Relaxed structures from a DFT study of Si at the Σ11 (332)[1-10] symmetric tilt grain boundary in fcc Cu

They can include metastable forms and reference structures, such as a clean host or a free molecule. Learned potentials proposed many of the starting structures, and made any amorphous part.

A slab (Cu247Si), relaxed in r2SCAN with the first 40 atoms held:
248
Lattice="10.1135 0 0 5.0567 11.8591 0 0 0 36.2" pbc="T T F"
Cu 3.795 3.041 16.538
Cu 6.323 3.041 16.538
Cu 8.852 3.041 16.538
Cu 11.379 3.041 16.538
Cu 2.531 0.816 16.65
Cu 5.059 0.816 16.65
Cu 7.587 0.816 16.65
Cu 10.115 0.816 16.65
Cu 6.323 10.397 17.02
Cu 8.852 10.397 17.02
Cu 11.379 10.397 17.02
Cu 13.908 10.397 17.02
Cu 3.795 6.149 17.54
Cu 6.323 6.149 17.54
Cu 8.852 6.149 17.54
Cu 11.379 6.149 17.54
Cu 5.059 8.313 17.496
Cu 7.587 8.313 17.496
Cu 10.115 8.313 17.496
Cu 12.644 8.313 17.496
Cu 1.266 0.22 18.663
Cu 3.795 0.22 18.663
Cu 6.323 0.22 18.663
Cu 8.852 0.22 18.663
Cu 2.531 2.384 18.707
Cu 5.059 2.384 18.707
Cu 7.587 2.384 18.707
Cu 10.115 2.384 18.707
Cu 3.795 4.467 19.183
Cu 6.323 4.467 19.183
Cu 8.852 4.467 19.183
Cu 11.379 4.467 19.183
Cu 5.059 6.745 19.553
Cu 7.587 6.745 19.553
Cu 10.115 6.745 19.553
Cu 12.644 6.745 19.553
Cu 6.323 8.971 19.665
Cu 8.852 8.971 19.665
Cu 11.379 8.971 19.665
Cu 13.908 8.971 19.665
Cu 6.321 11.565 6.494
Cu 8.85 11.565 6.494
Cu 11.378 11.565 6.494
Cu 13.907 11.565 6.494
Cu 5.057 9.45 6.796
Cu 7.586 9.45 6.796
Cu 10.114 9.45 6.796
Cu 12.643 9.45 6.796
Cu 3.793 7.313 7.147
Cu 6.322 7.312 7.146
Cu 8.85 7.312 7.146
Cu 11.378 7.313 7.147
Cu 2.529 5.166 7.498
Cu 5.057 5.166 7.499
Cu 7.586 5.167 7.499
Cu 10.114 5.166 7.498
Cu 3.794 3.022 7.849
Cu 6.322 3.022 7.849
Cu 8.851 3.022 7.85
Cu 11.379 3.022 7.85
Cu 2.529 0.907 8.238
Cu 5.058 0.907 8.238
Cu 7.586 0.907 8.238
Cu 10.115 0.907 8.238
Cu 6.323 10.576 8.7
Cu 8.851 10.576 8.7
Cu 11.38 10.576 8.7
Cu 13.908 10.576 8.7
Cu 5.059 8.392 9.038
Cu 7.588 8.392 9.038
Cu 10.116 8.392 9.038
Cu 12.645 8.393 9.038
Cu 3.795 6.22 9.392
Cu 6.323 6.221 9.393
Cu 8.851 6.22 9.392
Cu 11.38 6.22 9.392
Cu 2.531 4.053 9.755
Cu 5.06 4.053 9.755
Cu 7.588 4.053 9.755
Cu 10.116 4.053 9.755
Cu 1.268 1.912 10.167
Cu 3.796 1.912 10.166
Cu 6.325 1.912 10.166
Cu 8.853 1.912 10.166
Cu 5.061 11.651 10.591
Cu 7.59 11.651 10.591
Cu 10.118 11.651 10.59
Cu 12.647 11.651 10.59
Cu 6.326 9.476 10.937
Cu 8.854 9.475 10.936
Cu 11.382 9.475 10.935
Cu 13.911 9.475 10.936
Cu 5.061 7.299 11.287
Cu 7.59 7.299 11.287
Cu 10.118 7.299 11.286
Cu 12.646 7.299 11.286
Cu 3.797 5.126 11.655
Cu 6.326 5.126 11.654
Cu 8.854 5.126 11.655
Cu 11.382 5.127 11.654
Cu 2.531 2.977 12.063
Cu 5.06 2.977 12.062
Cu 7.588 2.977 12.062
Cu 10.116 2.977 12.063
Cu 1.266 0.862 12.524
Cu 3.794 0.862 12.523
Cu 6.323 0.862 12.522
Cu 8.851 0.862 12.523
Cu 10.115 10.547 12.85
Cu 12.643 10.547 12.85
Cu 5.058 10.547 12.852
Cu 7.586 10.547 12.851
Cu 3.792 8.379 13.187
Cu 6.321 8.379 13.187
Cu 8.85 8.379 13.187
Cu 11.378 8.379 13.187
Cu 5.057 6.208 13.546
Cu 7.585 6.208 13.546
Cu 10.114 6.208 13.545
Cu 12.642 6.208 13.545
Cu 3.794 4.03 13.946
Cu 6.322 4.03 13.945
Cu 8.85 4.03 13.946
Cu 11.379 4.03 13.945
Cu 2.53 1.957 14.468
Cu 5.059 1.956 14.467
Cu 7.586 1.956 14.468
Cu 10.115 1.957 14.468
Cu 6.323 11.606 14.767
Cu 8.852 11.606 14.766
Cu 11.38 11.606 14.765
Cu 13.907 11.606 14.767
Cu 5.058 9.427 15.109
Cu 7.587 9.427 15.109
Cu 10.115 9.428 15.109
Cu 12.643 9.428 15.109
Cu 3.795 7.301 15.439
Cu 6.324 7.3 15.439
Cu 8.852 7.301 15.439
Cu 11.38 7.301 15.44
Cu 2.531 5.069 15.775
Cu 5.06 5.069 15.776
Cu 7.588 5.069 15.776
Cu 10.116 5.069 15.775
Cu 5.059 10.998 20.431
Cu 7.586 10.997 20.43
Cu 10.115 10.998 20.429
Cu 12.643 10.998 20.429
Cu 1.267 1.366 20.76
Cu 3.794 1.37 20.766
Cu 6.324 1.371 20.767
Cu 8.852 1.371 20.765
Cu 2.53 3.496 21.09
Cu 5.059 3.497 21.095
Cu 7.586 3.497 21.094
Cu 10.114 3.496 21.09
Cu 3.796 5.676 21.436
Cu 6.323 5.676 21.439
Cu 8.85 5.676 21.435
Cu 11.379 5.676 21.433
Cu 5.059 7.886 21.737
Cu 7.585 7.886 21.736
Cu 10.113 7.886 21.734
Cu 12.644 7.886 21.734
Cu 6.321 9.957 22.263
Cu 8.849 9.96 22.261
Cu 11.377 9.959 22.261
Cu 13.907 9.959 22.261
Cu 2.528 0.277 22.66
Cu 5.056 0.278 22.66
Cu 7.584 0.279 22.661
Cu 10.111 0.277 22.662
Cu 1.262 2.443 23.003
Cu 3.788 2.451 23.017
Cu 6.318 2.451 23.023
Cu 8.849 2.451 23.018
Cu 2.528 4.619 23.346
Cu 10.112 4.618 23.345
Cu 5.056 4.618 23.355
Cu 7.584 4.617 23.355
Cu 3.794 6.792 23.678
Cu 6.319 6.791 23.687
Cu 8.845 6.793 23.678
Cu 11.376 6.794 23.674
Cu 5.055 8.902 24.15
Cu 10.111 8.904 24.143
Cu 12.643 8.904 24.143
Cu 7.585 8.902 24.15
Cu 6.322 11.055 24.548
Cu 8.851 11.055 24.552
Cu 11.378 11.056 24.552
Cu 13.906 11.055 24.552
Cu 2.529 1.37 24.918
Cu 5.056 1.373 24.921
Cu 7.587 1.373 24.92
Cu 10.115 1.369 24.918
Cu 11.379 3.536 25.24
Cu 3.789 3.548 25.268
Cu 6.322 3.549 25.276
Cu 8.855 3.548 25.268
Cu 2.532 5.723 25.6
Cu 5.057 5.722 25.618
Cu 7.586 5.721 25.618
Cu 10.111 5.723 25.6
Cu 11.377 7.84 26.036
Cu 3.787 7.834 26.054
Cu 6.32 7.834 26.052
Cu 8.853 7.832 26.053
Cu 5.058 9.981 26.45
Cu 7.582 9.981 26.45
Cu 10.111 9.982 26.45
Cu 12.641 9.982 26.45
Cu 1.262 0.288 26.808
Cu 3.79 0.292 26.812
Cu 6.319 0.296 26.815
Cu 8.847 0.291 26.812
Cu 2.527 2.464 27.167
Cu 5.054 2.469 27.173
Cu 7.585 2.469 27.173
Cu 10.112 2.464 27.166
Cu 11.376 4.635 27.454
Cu 3.795 4.651 27.505
Cu 6.318 4.654 27.516
Cu 8.843 4.652 27.506
Cu 5.044 6.828 27.992
Cu 7.591 6.828 27.992
Cu 10.132 6.83 27.992
Cu 12.617 6.83 27.992
Cu 11.374 8.97 28.347
Cu 6.318 8.948 28.359
Cu 8.846 8.952 28.352
Cu 13.903 8.952 28.351
Cu 5.052 11.096 28.705
Cu 7.583 11.096 28.704
Cu 10.11 11.103 28.705
Cu 12.639 11.103 28.706
Cu 1.262 1.375 29.053
Cu 3.791 1.39 29.059
Cu 6.318 1.393 29.06
Cu 8.845 1.391 29.059
Cu 2.514 3.517 29.415
Cu 5.047 3.534 29.414
Cu 7.589 3.535 29.413
Cu 10.122 3.518 29.413
Cu 6.318 5.634 29.725
Si 11.375 5.571 29.693
Cu 3.721 5.639 29.755
Cu 8.914 5.64 29.755

A slab (Cu247Si), relaxed in r2SCAN with the first 40 atoms held:
248
Lattice="10.1135 0 0 5.0567 11.8591 0 0 0 36.2" pbc="T T F"
Cu 3.795 3.041 16.538
Cu 6.323 3.041 16.538
Cu 8.852 3.041 16.538
Cu 11.379 3.041 16.538
Cu 2.531 0.816 16.65
Cu 5.059 0.816 16.65
Cu 7.587 0.816 16.65
Cu 10.115 0.816 16.65
Cu 6.323 10.397 17.02
Cu 8.852 10.397 17.02
Cu 11.379 10.397 17.02
Cu 13.908 10.397 17.02
Cu 3.795 6.149 17.54
Cu 6.323 6.149 17.54
Cu 8.852 6.149 17.54
Cu 11.379 6.149 17.54
Cu 5.059 8.313 17.496
Cu 7.587 8.313 17.496
Cu 10.115 8.313 17.496
Cu 12.644 8.313 17.496
Cu 1.266 0.22 18.663
Cu 3.795 0.22 18.663
Cu 6.323 0.22 18.663
Cu 8.852 0.22 18.663
Cu 2.531 2.384 18.707
Cu 5.059 2.384 18.707
Cu 7.587 2.384 18.707
Cu 10.115 2.384 18.707
Cu 3.795 4.467 19.183
Cu 6.323 4.467 19.183
Cu 8.852 4.467 19.183
Cu 11.379 4.467 19.183
Cu 5.059 6.745 19.553
Cu 7.587 6.745 19.553
Cu 10.115 6.745 19.553
Cu 12.644 6.745 19.553
Cu 6.323 8.971 19.665
Cu 8.852 8.971 19.665
Cu 11.379 8.971 19.665
Cu 13.908 8.971 19.665
Cu 6.322 11.563 6.495
Cu 8.85 11.563 6.495
Cu 11.379 11.563 6.494
Cu 13.907 11.563 6.495
Cu 5.058 9.448 6.796
Cu 7.586 9.448 6.797
Cu 10.115 9.448 6.796
Cu 12.643 9.448 6.796
Cu 3.794 7.311 7.146
Cu 6.322 7.311 7.146
Cu 8.851 7.311 7.147
Cu 11.379 7.311 7.146
Cu 2.53 5.165 7.498
Cu 5.058 5.165 7.498
Cu 7.586 5.165 7.499
Cu 10.114 5.165 7.499
Cu 3.794 3.021 7.85
Cu 6.323 3.021 7.849
Cu 11.379 3.02 7.85
Cu 8.851 3.02 7.851
Cu 2.53 0.906 8.238
Cu 5.058 0.906 8.238
Cu 7.587 0.906 8.238
Cu 10.115 0.906 8.238
Cu 6.323 10.574 8.7
Cu 8.852 10.574 8.7
Cu 11.38 10.574 8.7
Cu 13.908 10.574 8.7
Cu 5.059 8.39 9.038
Cu 7.588 8.39 9.038
Cu 10.117 8.39 9.038
Cu 12.645 8.39 9.038
Cu 3.795 6.219 9.392
Cu 6.323 6.219 9.393
Cu 8.852 6.219 9.393
Cu 11.38 6.219 9.392
Cu 2.532 4.052 9.755
Cu 5.06 4.052 9.755
Cu 7.588 4.052 9.755
Cu 10.117 4.052 9.755
Cu 1.268 1.911 10.167
Cu 3.796 1.911 10.167
Cu 6.325 1.911 10.167
Cu 8.853 1.911 10.167
Cu 5.062 11.649 10.591
Cu 7.59 11.649 10.591
Cu 10.119 11.649 10.591
Cu 12.647 11.649 10.591
Cu 6.326 9.474 10.936
Cu 8.855 9.474 10.936
Cu 11.383 9.474 10.936
Cu 13.911 9.474 10.936
Cu 5.062 7.298 11.287
Cu 7.59 7.298 11.287
Cu 10.118 7.298 11.287
Cu 12.647 7.298 11.287
Cu 3.797 5.125 11.654
Cu 6.326 5.125 11.654
Cu 8.854 5.125 11.655
Cu 11.383 5.125 11.655
Cu 2.532 2.976 12.063
Cu 5.06 2.976 12.062
Cu 7.588 2.975 12.063
Cu 10.117 2.976 12.063
Cu 1.266 0.861 12.524
Cu 3.794 0.861 12.523
Cu 6.323 0.861 12.523
Cu 8.851 0.861 12.524
Cu 5.058 10.546 12.851
Cu 7.586 10.546 12.851
Cu 10.115 10.546 12.85
Cu 12.643 10.546 12.85
Cu 3.792 8.378 13.187
Cu 6.321 8.378 13.187
Cu 8.849 8.378 13.188
Cu 11.378 8.378 13.187
Cu 5.057 6.207 13.545
Cu 7.586 6.207 13.545
Cu 10.114 6.207 13.546
Cu 12.642 6.207 13.546
Cu 3.794 4.029 13.945
Cu 6.322 4.029 13.945
Cu 8.851 4.03 13.946
Cu 11.379 4.03 13.946
Cu 2.53 1.956 14.468
Cu 5.059 1.956 14.467
Cu 7.587 1.956 14.468
Cu 10.116 1.956 14.468
Cu 6.324 11.605 14.767
Cu 8.852 11.605 14.766
Cu 11.38 11.606 14.767
Cu 13.908 11.605 14.767
Cu 5.059 9.427 15.109
Cu 7.587 9.427 15.109
Cu 10.116 9.428 15.109
Cu 12.644 9.428 15.109
Cu 3.796 7.3 15.439
Cu 6.324 7.3 15.439
Cu 8.852 7.3 15.439
Cu 11.381 7.301 15.439
Cu 2.531 5.069 15.776
Cu 5.06 5.069 15.775
Cu 7.587 5.069 15.776
Cu 10.116 5.069 15.776
Cu 5.061 10.999 20.427
Cu 7.587 10.998 20.426
Cu 10.116 10.999 20.423
Cu 12.646 10.999 20.423
Cu 1.269 1.372 20.764
Cu 3.796 1.373 20.762
Cu 6.326 1.374 20.761
Cu 8.856 1.373 20.762
Cu 2.531 3.498 21.095
Cu 5.06 3.499 21.094
Cu 7.589 3.499 21.094
Cu 10.117 3.498 21.095
Cu 3.796 5.675 21.44
Cu 6.325 5.676 21.439
Cu 8.854 5.676 21.439
Cu 11.381 5.676 21.442
Cu 5.059 7.884 21.739
Cu 7.589 7.884 21.739
Cu 10.117 7.883 21.735
Cu 12.645 7.882 21.735
Cu 11.38 9.959 22.247
Cu 6.323 9.959 22.26
Cu 8.851 9.96 22.253
Cu 13.909 9.959 22.253
Cu 5.055 0.281 22.649
Cu 7.589 0.28 22.649
Cu 2.528 0.278 22.657
Cu 10.116 0.278 22.658
Cu 1.264 2.448 23.019
Cu 3.792 2.45 23.015
Cu 6.321 2.449 23.014
Cu 8.849 2.449 23.016
Cu 2.529 4.615 23.356
Cu 5.057 4.616 23.355
Cu 7.586 4.615 23.355
Cu 10.114 4.615 23.357
Cu 3.793 6.788 23.685
Cu 6.322 6.79 23.685
Cu 8.851 6.787 23.686
Cu 11.378 6.787 23.689
Cu 5.058 8.904 24.143
Cu 7.587 8.905 24.143
Cu 10.114 8.902 24.125
Cu 12.644 8.9 24.125
Cu 8.851 11.054 24.543
Cu 11.381 11.062 24.525
Cu 13.91 11.053 24.542
Cu 6.324 11.052 24.552
Cu 2.533 1.367 24.918
Cu 5.057 1.367 24.912
Cu 7.591 1.368 24.912
Cu 10.115 1.367 24.917
Cu 3.795 3.544 25.272
Cu 6.324 3.538 25.27
Cu 8.854 3.544 25.272
Cu 11.381 3.543 25.273
Cu 2.53 5.721 25.623
Cu 5.062 5.714 25.617
Cu 7.587 5.714 25.616
Cu 10.119 5.72 25.623
Cu 3.8 7.833 26.035
Cu 6.324 7.837 26.042
Cu 8.847 7.833 26.034
Cu 11.38 7.847 26.039
Cu 10.123 9.983 26.419
Cu 12.637 9.983 26.419
Cu 5.054 9.976 26.452
Cu 7.592 9.977 26.451
Cu 1.265 0.288 26.807
Cu 3.797 0.278 26.812
Cu 6.322 0.3 26.796
Cu 8.847 0.279 26.811
Cu 2.53 2.456 27.167
Cu 5.054 2.459 27.166
Cu 7.592 2.459 27.166
Cu 10.117 2.457 27.166
Cu 6.324 4.636 27.506
Cu 11.38 4.646 27.512
Cu 3.788 4.651 27.509
Cu 8.859 4.652 27.509
Cu 5.056 6.829 27.971
Cu 7.59 6.83 27.971
Cu 10.133 6.856 28.01
Cu 12.626 6.856 28.009
Si 11.38 8.969 28.336
Cu 6.322 8.943 28.351
Cu 8.876 8.946 28.364
Cu 13.882 8.946 28.364
Cu 5.058 11.085 28.699
Cu 7.586 11.086 28.7
Cu 10.13 11.063 28.71
Cu 12.628 11.063 28.71
Cu 6.323 1.369 29.05
Cu 1.266 1.369 29.054
Cu 3.803 1.36 29.053
Cu 8.843 1.36 29.053
Cu 2.536 3.497 29.408
Cu 5.061 3.506 29.407
Cu 7.585 3.506 29.407
Cu 10.11 3.497 29.408
Cu 3.798 5.615 29.717
Cu 6.323 5.623 29.712
Cu 8.848 5.615 29.718
Cu 11.38 5.584 29.737
